Task: estimate the optB86b-vdW result for a neutral Mg-on-Ge antisite (8-fold site) in BaMg4Ge3 (P4/mmm) (32-atom cell, from the pure elements) (remark: doubtful: it includes the strain energy of another functional's geometry).
Answer: defect formation enthalpy ΔH_f 2.15 eV

Task: estimate the LDA result for a neutral P vacancy (next to 4 In) in In2AlPSb2 (P3m1) (48-atom cell, from the pure elements) (remark: doubtful: it includes the strain energy of another functional's geometry).
Answer: defect formation enthalpy ΔH_f 1.88 eV

Q: What does r2SCAN give for neutral antisite Pt on the Co sublattice (PtCo) (site 3 of 5) in Co5Pt7 (Cm, No. 8) (Pt-rich environment, 36 atoms per supercell)?
A: The defect formation enthalpy ΔH_f is -0.27 eV.

Q: What does MACE-MPA-0 (machine-learned potential) give for a neutral missing B atom (VB) (site 1 of 3) in Al2B5N7 (Cm, No. 8) (42-atom cell, μ_i = μ_i(pure element)) (remark: doubtful: it includes the strain energy of another functional's geometry)?
A: The defect formation enthalpy ΔH_f is 5.34 eV.

Q: What does optB88-vdW give for a neutral N interstitial defect (N_i) in Hf3CuZn8 (Cm, No. 8) (36-atom cell, μ_i = μ_i(pure element)) (remark: doubtful: it includes the strain energy of another functional's geometry)?
A: The defect formation enthalpy ΔH_f is -1.20 eV.

Task: estimate the r2SCAN result for a neutral Si vacancy (site 2 of 6) in Sn2Si3 (Cm) (30-atom cell, Si-rich) (remark: doubtful: a label or description may not fit the structure that was computed).
Answer: defect formation enthalpy ΔH_f 1.46 eV

Task: estimate the PBEsol result for a neutral missing Th atom (VTh) in ThIrSi3 (I4mm, No. 107) (25-atom cell, μ_i = μ_i(pure element)).
Answer: defect formation enthalpy ΔH_f 3.91 eV

Q: What does BLYP give for neutral antisite P on the Ti sublattice (PTi) in TiIrP (Pnma, No. 62) (24-atom cell, μ_i = μ_i(pure element)) (remark: doubtful: it includes the strain energy of another functional's geometry)?
A: The defect formation enthalpy ΔH_f is 4.09 eV.

Task: estimate the SevenNet-0 (machine-learned potential) result for neutral antisite Ca on the Rh sublattice (CaRh) in Ca2RhPdSn4 (Amm2, No. 38) (32-atom cell, μ_i = μ_i(pure element)) (remark: doubtful: it relaxed to a cell whose proportions differ from the given one's by over 8%).
Answer: defect formation enthalpy ΔH_f 1.40 eV

Q: What does PBEsol give for a neutral Ge interstitial in Ca2Pt3AlGe4 (P-4m2) (30-atom cell, from the pure elements)?
A: The defect formation enthalpy ΔH_f is 2.33 eV.

Task: estimate the PBEsol result for neutral antisite Ga on the P sublattice (GaP) (next to 1 B) in GaAl2BP4 (P3m1, No. 156) (32-atom cell, μ_i = μ_i(pure element)).
Answer: defect formation enthalpy ΔH_f 2.13 eV

Task: estimate the HSE06 result for a neutral missing O atom (VO) (site 2 of 4) in Lu2ZnO4 (C2/m, No. 12) (28-atom cell, μ_i = μ_i(pure element)).
Answer: defect formation enthalpy ΔH_f 5.10 eV

Q: What does r²SCAN+rVV10 give for neutral antisite Ni on the Fe sublattice (NiFe) in Fe2Pt3Ni3 (Pmmm, No. 47) (32-atom cell, μ_i = μ_i(pure element)) (remark: doubtful: it includes the strain energy of another functional's geometry)?
A: The defect formation enthalpy ΔH_f is 0.72 eV.

Q: What does r2SCAN give for a neutral missing Zr atom (VZr) (site 2 of 4) in Zr8CN7 (P4/mmm, No. 123) (32-atom cell, μ_i = μ_i(pure element))?
A: The defect formation enthalpy ΔH_f is 4.20 eV.

Q: What does HSE06 give for a neutral Sr vacancy in SrPd2Bi2 (P-1) (30-atom cell, from the pure elements) (remark: doubtful: it includes the strain energy of another functional's geometry)?
A: The defect formation enthalpy ΔH_f is 3.37 eV.

Task: estimate the SG4 result for neutral antisite Sc on the In sublattice (ScIn) (site 3 of 4) in ScIn4GaN6 (Cm, No. 8) (36-atom cell, μ_i = μ_i(pure element)).
Answer: defect formation enthalpy ΔH_f -3.41 eV

Task: estimate the OFR2 result for a neutral native Y interstitial (Y_i) in YPd5Te (P4/mmm, No. 123) (28-atom cell, μ_i = μ_i(pure element)) (remark: doubtful: it includes the strain energy of another functional's geometry).
Answer: defect formation enthalpy ΔH_f -0.99 eV

Q: What does r²SCAN+SOC give for neutral antisite Mg on the La sublattice (MgLa) in Mg4LaCu (P-62m, No. 189) (54-atom cell, μ_i = μ_i(pure element)) (remark: doubtful: it includes the strain energy of another functional's geometry)?
A: The defect formation enthalpy ΔH_f is 1.27 eV.

Q: What does HSE06 give for a neutral missing Ti atom (Va_Ti) (6-fold site) in HfTi2VO8 (Cm, No. 8) (36-atom cell, μ_i = μ_i(pure element))?
A: The defect formation enthalpy ΔH_f is 11.70 eV.

Q: What does r²SCAN+D3(BJ) give for a neutral missing Au atom (VAu) (site 1 of 2) in AuI (C2/m, No. 12) (I-rich environment, 32 atoms per supercell) (remark: doubtful: it relaxed to a cell whose proportions differ from the given one's by over 8%)?
A: The defect formation enthalpy ΔH_f is -0.26 eV.

Q: What does r2SCAN give for a neutral P vacancy (next to 3 Cu) in Ca2AuCuP2 (P-6m2) (24-atom cell, from the pure elements)?
A: The defect formation enthalpy ΔH_f is 4.05 eV.

Task: estimate the PET-OMat-S+D3(BJ) (machine-learned potential) result for a neutral missing Cd atom (VCd) (site 5 of 5) in Cd5Zn2S4Se3 (R3m, No. 160) (42-atom cell, μ_i = μ_i(pure element)).
Answer: defect formation enthalpy ΔH_f 2.48 eV

Task: estimate the SG4 result for a neutral missing B atom (VB) (site 2 of 5) in InB5N4As2 (Cm, No. 8) (36-atom cell, μ_i = μ_i(pure element)) (remark: doubtful: it includes the strain energy of another functional's geometry).
Answer: defect formation enthalpy ΔH_f -1.41 eV

Task: estimate the PBEsol result for a neutral missing O atom (VO) (site 4 of 4) in GeSiO4 (Pc, No. 7) (24-atom cell, μ_i = μ_i(pure element)).
Answer: defect formation enthalpy ΔH_f 3.06 eV